Calculated properties

According to HSE06-D3(BJ)//r²SCAN+rVV10 with a ωB97M-V cluster correction, the etch step (*Si)GeH2F + H(g) → *Si• + GeH3F(g) (H• breaking the last Ge-Si back bond, from the Ge side) on hydrogen-terminated silicon (111) with one Si-H bond per top-layer atom (in-plane cell area of 1.15 nm²) (remark: r2SCAN+rVV10 missed its lab check on barriers; no saddle was found; semilocal DFT tends to lower or remove radicals' barriers) has an overall reaction barrier, taken as the greatest climb from any state to a later one on the energy profile including desorption of 0.28 eV.
At the r²SCAN+rVV10 level, the ligand transfer F* + GeCl4 → Cl* + GeFCl3, which hands Cl to a top Hf atom (originally bonded to 5 F and 3 O) on HfO<sub>2</sub>(-111) (monoclinic, fluorinated surface, 18.3 F/nm²) (cell area 1.31 nm²) (remark: this method missed its lab check on barriers; other bonds change too; the product has a lower form; the starting site has a lower form; the surface is metastable, as it has a lower form) shows an effective barrier including desorption, defined as the largest rise from any state to a later state of 1.85 eV.
At the BEEF-vdW on rescaled rev-vdW-DF2 geometries level, near-surface diffusion of atomic O into the Rh(111) slab (5.3 O/nm² (3/cell), weakest-bound adatom, surface → subsurface (≤ 2.15 Å deep), most stable site of each, rest on the surface) (remark: not checked against measurements) shows a ZPE-uncorrected overall barrier of 2.10 eV.
At the r²SCAN+rVV10 on rescaled rev-vdW-DF2 geometries level, near-surface diffusion of atomic O into the Ir(111) slab (5.2 O/nm² (3/cell), weakest-bound adatom, surface → subsurface (≤ 2.15 Å deep), most stable site of each, rest on the surface) (remark: not checked against measurements) shows a ZPE-uncorrected overall barrier of 3.14 eV.
At the RPBE//r²SCAN+rVV10 level, the reaction O-Mo(NtBu)2(NMe2)* + H → O-Mo(NtBu)2(NMeCH2)* + H2 (hydrogen abstraction by a radical; following O-H* + Mo(NtBu)2(NMe2)2 → O-Mo(NtBu)2(NMe2)* + HNMe2; the grafted Mo is bonded to one O of the surface) on α-cristobalite SiO2(101) with 4.9 single silanols per nm² (1.63 nm² cell) (remark: not checked against measurements; no saddle was found) shows an energetic span of the reaction path, desorption included (largest rise from any state to a later one) of 0.05 eV.
According to rev-vdW-DF2, near-surface diffusion of atomic N into the Ru(0001) slab (most weakly bound atom of a 10.5 atoms/nm² N adlayer (6 per cell), the rest remaining adsorbed, from its most stable subsurface site within 2.15 Å of the surface to its most stable site at a depth of 2.15–4.3 Å) (remark: not checked against measurements) has a ZPE-uncorrected overall barrier of 1.65 eV, a zero-point energy correction to the barrier of -0.03 eV and a preexponential factor A at 300 °C of 8.6e+12 s⁻¹.
According to rev-vdW-DF2, inward diffusion of H at the Cu(100) surface (1.7 H atoms/nm², from its most stable site on the surface to that up to 2.15 Å deep) has a ZPE-uncorrected overall barrier of 1.00 eV, a zero-point energy correction to the barrier of 0.05 eV and a preexponential factor A at 300 °C of 5.1e+12 s⁻¹.
According to RPBE//r²SCAN+rVV10, the etch step *MoI2 + *I → MoI3(g) (the Mo is an adatom, and takes I from the terrace) on Mo(110) with 0.9 I/nm² on the terrace (cell area 1.12 nm²) (remark: not checked against measurements; the open-shell product is less sure) has an effective barrier including desorption, defined as the largest rise from any state to a later state of 5.32 eV.